DFT results

Measurements on AgIO3 (orthorhombic, Pca21) find a density of 5.89 g/cm³.
Q: What does r2SCAN meta-GGA give for silver iodate (AgIO<sub>3</sub>) (space group R3m, rhombohedral)?
A: The density is 5.357 g/cm^3, the average nearest-neighbor distance is 1.945 angstrom, the lattice parameter a is 5.973 angstrom, the lattice parameter c is 8.510 angstrom and the mean distance d<sub>avg</sub> of the 12 nearest atoms from the Ag site is 3.109 angstrom.

Task: estimate the r2SCAN meta-GGA result for Co<sub>3</sub>MoN<sub>4</sub> (space group Pmn2<sub>1</sub>, orthorhombic).
Answer: density 6.900 g/cm^3, average nearest-neighbor distance 1.843 angstrom, lattice parameter a 6.026 angstrom, unit-cell parameter b 5.154 angstrom, lattice parameter c 5.095 angstrom and mean distance d<sub>avg</sub> of the 4 nearest atoms from the Co site 1.857 angstrom

Q: What does r²SCAN+D3(BJ) give for Zr3S3SeTe2 (space group P31m)?
A: The density is 4.964 g/cm^3, the average nearest-neighbor distance is 2.651 angstrom, the lattice parameter a is 6.574 angstrom, the lattice parameter c is 6.293 angstrom and the mean distance d<sub>avg</sub> of the 6 nearest atoms from the Zr site is 2.699 angstrom.

Task: estimate the r2SCAN meta-GGA result for Zr<sub>3</sub>ScIn<sub>2</sub>Al<sub>2</sub> (space group I4mm, tetragonal).
Answer: density 6.080 g/cm^3, average nearest-neighbor distance 2.987 angstrom, lattice parameter a 4.343 angstrom, lattice parameter c 17.44 angstrom, Zr–neighbour distance averaged over the 12 closest atoms 3.078 angstrom and Sc–neighbour distance averaged over the 12 closest atoms 3.073 angstrom

Task: estimate the r²SCAN+rVV10 result for HfSn3S3Se5 (space group P3m1).
Answer: density 5.705 g/cm^3, average nearest-neighbor distance 2.638 angstrom, lattice parameter a 3.750 angstrom, lattice parameter c 24.52 angstrom and mean distance d<sub>avg</sub> of the 6 nearest atoms from the Hf site 2.619 angstrom

Q: What does r2SCAN meta-GGA give for MgScAlO<sub>4</sub> (space group Imma, orthorhombic)?
A: The density is 3.549 g/cm^3, the average nearest-neighbor distance is 1.960 angstrom, the lattice parameter a is 5.860 angstrom, the unit-cell parameter b is 6.065 angstrom, the lattice parameter c is 8.437 angstrom and the Al–neighbour distance averaged over the 6 closest atoms is 1.952 angstrom.

Q: What does r2SCAN meta-GGA give for lithium orthovanadate (Li<sub>3</sub>VO<sub>4</sub>) (space group I-42m, tetragonal)?
A: The density is 2.687 g/cm^3, the average nearest-neighbor distance is 1.808 angstrom, the lattice parameter a is 4.416 angstrom, the lattice parameter c is 8.605 angstrom and the mean distance d<sub>avg</sub> of the 4 nearest atoms from the Li site is 1.964 angstrom.

Q: What does r2SCAN meta-GGA give for In<sub>2</sub>Ga<sub>3</sub>As<sub>4</sub>Sb (space group R3m, rhombohedral)?
A: The density is 5.434 g/cm^3, the average nearest-neighbor distance is 2.522 angstrom, the lattice parameter a is 4.203 angstrom, the lattice parameter c is 51.56 angstrom and the mean distance d<sub>avg</sub> of the 4 nearest atoms from the As site is 2.566 angstrom.

Q: What does HSE06 hybrid DFT give for Ag<sub>2</sub>SnCdCl<sub>6</sub> (space group R3, rhombohedral)?
A: The density is 4.180 g/cm^3, the average nearest-neighbor distance is 2.670 angstrom, the lattice parameter a is 6.966 angstrom, the lattice parameter c is 18.71 angstrom and the mean distance d<sub>avg</sub> of the 6 nearest atoms from the Sn site is 2.853 angstrom.

Task: estimate the r2SCAN meta-GGA result for WAuSe<sub>4</sub> (space group P2/m, monoclinic).
Answer: density 8.014 g/cm^3, average nearest-neighbor distance 2.517 angstrom, lattice parameter a 5.550 angstrom, unit-cell parameter b 3.517 angstrom, lattice parameter c 7.396 angstrom and cell angle beta (conventional cell) 90.75 deg

Q: What does r2SCAN meta-GGA give for Cd<sub>6</sub>S<sub>5</sub>Se (space group P3m1, trigonal)?
A: The density is 4.874 g/cm^3, the average nearest-neighbor distance is 2.554 angstrom, the lattice parameter a is 4.187 angstrom, the lattice parameter c is 20.50 angstrom and the mean distance d<sub>avg</sub> of the 4 nearest atoms from the Cd site is 2.564 angstrom.

Q: What does r2SCAN meta-GGA give for ZrVNb<sub>2</sub> (space group Imm2, orthorhombic)?
A: The density is 7.366 g/cm^3, the average nearest-neighbor distance is 2.885 angstrom, the V–neighbour distance averaged over the 8 closest atoms is 2.885 angstrom and the Zr–neighbour distance averaged over the 8 closest atoms is 2.885 angstrom.

Q: What does r2SCAN meta-GGA give for WRuCoPt (space group Pmmm)?
A: The density is 16.28 g/cm^3, the average nearest-neighbor distance is 2.647 angstrom, the lattice parameter a is 3.736 angstrom, the unit-cell parameter b is 3.750 angstrom, the lattice parameter c is 3.924 angstrom and the mean distance d<sub>avg</sub> of the 12 nearest atoms from the Pt site is 2.690 angstrom.

Task: estimate the r2SCAN meta-GGA result for aluminum antimonate (AlSbO<sub>4</sub>) (space group Cmcm, orthorhombic).
Answer: density 5.101 g/cm^3, average nearest-neighbor distance 1.865 angstrom, lattice parameter a 5.411 angstrom, unit-cell parameter b 8.629 angstrom, lattice parameter c 5.933 angstrom and mean distance d<sub>avg</sub> of the 4 nearest atoms from the Sb site 1.887 angstrom

Q: What does r2SCAN meta-GGA give for Ti<sub>2</sub>ZrAl<sub>6</sub> (space group P6/mmm, hexagonal)?
A: The density is 3.866 g/cm^3, the average nearest-neighbor distance is 2.628 angstrom, the lattice parameter a is 7.584 angstrom, the lattice parameter c is 3.008 angstrom and the mean distance d<sub>avg</sub> of the 14 nearest atoms from the Ti site is 2.941 angstrom.

Task: estimate the HSE06 hybrid DFT result for KClF<sub>2</sub> (space group P6<sub>3</sub>/mmc, hexagonal).
Answer: density 2.000 g/cm^3, average nearest-neighbor distance 2.062 angstrom, lattice parameter a 4.317 angstrom, lattice parameter c 11.58 angstrom and mean distance d<sub>avg</sub> of the 6 nearest atoms from the K site 2.703 angstrom

Task: estimate the r2SCAN meta-GGA result for HgZn<sub>3</sub>SeTe<sub>3</sub> (space group R3m, rhombohedral).
Answer: density 6.211 g/cm^3, average nearest-neighbor distance 2.604 angstrom, lattice parameter a 4.321 angstrom, lattice parameter c 42.59 angstrom and mean distance d<sub>avg</sub> of the 4 nearest atoms from the Se site 2.552 angstrom

Q: What does r2SCAN meta-GGA give for SrCa<sub>3</sub>Rh<sub>6</sub>Zn<sub>2</sub> (space group R3m, rhombohedral)?
A: The density is 7.354 g/cm^3, the average nearest-neighbor distance is 2.747 angstrom, the lattice parameter a is 5.472 angstrom, the lattice parameter c is 24.97 angstrom, the Sr–neighbour distance averaged over the 16 closest atoms is 3.184 angstrom and the Ca–neighbour distance averaged over the 16 closest atoms is 3.167 angstrom.

Q: What does r2SCAN meta-GGA give for W<sub>2</sub>Ga (space group Fmmm, orthorhombic)?
A: The density is 15.69 g/cm^3, the average nearest-neighbor distance is 2.705 angstrom and the Ga–neighbour distance averaged over the 10 closest atoms is 2.765 angstrom.

Task: estimate the r2SCAN meta-GGA result for Ca<sub>2</sub>Pd<sub>2</sub>Sn (space group Immm, orthorhombic).
Answer: density 5.981 g/cm^3, average nearest-neighbor distance 2.844 angstrom, lattice parameter a 4.495 angstrom, unit-cell parameter b 5.736 angstrom, lattice parameter c 8.867 angstrom and mean distance d<sub>avg</sub> of the 4 nearest atoms from the Sn site 2.706 angstrom

Task: estimate the r2SCAN meta-GGA result for MgLaNi<sub>2</sub>Ge<sub>2</sub> (space group P-3m1, trigonal).
Answer: density 6.677 g/cm^3, average nearest-neighbor distance 2.594 angstrom, lattice parameter a 4.167 angstrom, lattice parameter c 7.042 angstrom and mean distance d<sub>avg</sub> of the 4 nearest atoms from the Ge site 2.461 angstrom

Q: What does DFT (PBEsol) give for Fr<sub>2</sub>AuCl<sub>5</sub> (space group P4/mmm, tetragonal)?
A: The density is 5.049 g/cm^3, the average nearest-neighbor distance is 2.719 angstrom, the lattice parameter a is 7.130 angstrom, the lattice parameter c is 5.307 angstrom and the mean distance d<sub>avg</sub> of the 6 nearest atoms from the Au site is 2.480 angstrom.

Q: What does DFT (PBEsol) give for Ge<sub>4</sub>SSe<sub>3</sub> (space group R-3m, rhombohedral)?
A: The density is 5.569 g/cm^3, the average nearest-neighbor distance is 2.743 angstrom, the lattice parameter a is 3.895 angstrom, the lattice parameter c is 38.10 angstrom and the mean distance d<sub>avg</sub> of the 6 nearest atoms from the Ge site is 2.753 angstrom.

Measurements on NbB2 (P6/mmm) find a density of 6.97 g/cm³ (hexagonal) and a = 3.089, c = 3.303 Å (AlB2 type (C32), ideal composition, X-ray diffraction).
Task: estimate the r2SCAN meta-GGA result for AlB2-type niobium diboride.
Answer: density 6.867 g/cm^3, average nearest-neighbor distance 2.008 angstrom, lattice parameter a 3.103 angstrom, lattice parameter c 3.322 angstrom and Nb–neighbour distance averaged over the 12 closest atoms 2.443 angstrom

Q: What does r2SCAN meta-GGA give for Sc<sub>2</sub>WC<sub>2</sub> (space group C2/c, monoclinic)?
A: The density is 7.070 g/cm^3, the average nearest-neighbor distance is 2.129 angstrom, the lattice parameter a is 5.470 angstrom, the unit-cell parameter b is 9.744 angstrom, the lattice parameter c is 5.486 angstrom and the cell angle beta (conventional cell) is 106.9 deg.

Q: What does rVV10 give for Ga<sub>2</sub>Al<sub>2</sub>Te<sub>3</sub>O<sub>3</sub> (space group Cm, monoclinic)?
A: The density is 4.878 g/cm^3, the average nearest-neighbor distance is 2.194 angstrom, the lattice parameter a is 21.64 angstrom, the unit-cell parameter b is 2.987 angstrom, the lattice parameter c is 6.839 angstrom and the cell angle beta (conventional cell) is 105.9 deg.

Q: What does DFT (PBEsol) give for HgAs<sub>4</sub>Sb<sub>4</sub>S (space group R3m, rhombohedral)?
A: The density is 5.559 g/cm^3, the average nearest-neighbor distance is 2.653 angstrom, the lattice parameter a is 3.929 angstrom, the lattice parameter c is 68.34 angstrom and the mean distance d<sub>avg</sub> of the 4 nearest atoms from the As site is 2.840 angstrom.

Q: What does r2SCAN meta-GGA give for Y<sub>4</sub>InGa<sub>3</sub>Se<sub>2</sub> (space group Pm, monoclinic)?
A: The density is 5.976 g/cm^3, the average nearest-neighbor distance is 2.763 angstrom, the lattice parameter a is 7.269 angstrom, the unit-cell parameter b is 4.186 angstrom, the lattice parameter c is 8.024 angstrom and the cell angle beta (conventional cell) is 107.6 deg.

Q: What does r2SCAN meta-GGA give for Ba<sub>2</sub>La<sub>2</sub>Ag<sub>2</sub>SeS<sub>5</sub> (space group Cm, monoclinic)?
A: The density is 5.126 g/cm^3, the average nearest-neighbor distance is 2.838 angstrom, the lattice parameter a is 18.13 angstrom, the unit-cell parameter b is 4.244 angstrom, the lattice parameter c is 8.745 angstrom and the cell angle beta (conventional cell) is 104.0 deg.

Q: What does r2SCAN meta-GGA give for KInSi (space group P-6m2, hexagonal) (remark: doubtful: two programs disagree under PBEsol)?
A: The density is 3.196 g/cm^3.

Q: What does r2SCAN meta-GGA give for Ti<sub>6</sub>ReMoNi<sub>4</sub> (space group I4/mmm, tetragonal)?
A: The density is 7.911 g/cm^3, the average nearest-neighbor distance is 2.613 angstrom, the lattice parameter a is 4.393 angstrom, the lattice parameter c is 17.49 angstrom, the Mo–neighbour distance averaged over the 8 closest atoms is 2.649 angstrom and the Re–neighbour distance averaged over the 8 closest atoms is 2.649 angstrom.

Q: What does r2SCAN meta-GGA give for OsPt<sub>4</sub> (space group I4/m, tetragonal)?
A: The density is 21.54 g/cm^3, the average nearest-neighbor distance is 2.731 angstrom, the lattice parameter a is 6.189 angstrom, the lattice parameter c is 3.907 angstrom and the mean distance d<sub>avg</sub> of the 12 nearest atoms from the Os site is 2.756 angstrom.